Computed values

When CaLaIn2 (space group Fm-3m) is calculated with r2SCAN, the nearest neighbours (Ca–In) is 3.38 Å and the nearest neighbours (La–In) is 3.38 Å. We ran r2SCAN+U on Sr2NiPuO6 (space group P21/c, No. 14) and found that its nearest neighbours (Ni–O) is 2.06 Å, its nearest neighbours (Pu–O) is 2.06 Å and its nearest neighbours (Sr–O) is 2.54 Å. We ran r2SCAN on Pd5CuGa6 (space group Cmmm, No. 65) and found that its nearest neighbours (Cu–Ga) is 2.63 Å and its nearest neighbours (Pd–Ga) is 2.64 Å. When RbCdMoF6 (space group Imma, No. 74) is calculated with r2SCAN+U, the nearest neighbours (Mo–F) is 2.05 Å, the nearest neighbours (Cd–F) is 2.17 Å and the nearest neighbours (Rb–F) is 2.82 Å. When Nb2V4Zn3N3 (space group C2/c, No. 15) is calculated with r2SCAN, the nearest neighbours (V–N) is 1.93 Å, the nearest neighbours (Nb–N) is 2.21 Å and the nearest neighbours (Zn–Zn) is 2.53 Å. When Fr3InS3 (space group C2/m, No. 12) is calculated with r2SCAN+rVV10, the nearest neighbours (In–S) is 2.43 Å and the nearest neighbours (Fr–S) is 3.44 Å. When Y2InSbO7 (space group Imma, No. 74) is calculated with r2SCAN, the nearest neighbours (Sb–O) is 1.97 Å, the nearest neighbours (In–O) is 2.13 Å and the nearest neighbours (Y–O) is 2.21 Å. We ran r2SCAN+rVV10 on RbLiHg2Cl6 (space group R-3, No. 148) and found that its nearest neighbours (Li–Cl) is 2.58 Å, its nearest neighbours (Hg–Cl) is 2.64 Å and its nearest neighbours (Rb–Cl) is 3.28 Å. When Ti2Pd5Cu (space group I4/mmm, No. 139) is calculated with r2SCAN, the nearest neighbours (Pd–Cu) is 2.72 Å, the nearest neighbours (Pd–Pd) is 2.72 Å and the nearest neighbours (Ti–Pd) is 2.72 Å. We ran r2SCAN on Zr2Pt9Sb (space group P4/mmm, No. 123) and found that its nearest neighbours (Pt–Pt) is 2.82 Å, its nearest neighbours (Zr–Pt) is 2.82 Å and its nearest neighbours (Pt–Sb) is 2.85 Å. When Sr2CaPt4Sn3 (space group P-4m2, No. 115) is calculated with r2SCAN, the nearest neighbours (Pt–Sn) is 2.63 Å, the nearest neighbours (Ca–Pt) is 2.81 Å and the nearest neighbours (Sr–Pt) is 3.46 Å. When SrLaIn (space group P63/mmc, No. 194) is calculated with r2SCAN, the nearest neighbours (La–In) is 3.29 Å and the nearest neighbours (Sr–Sr) is 3.70 Å.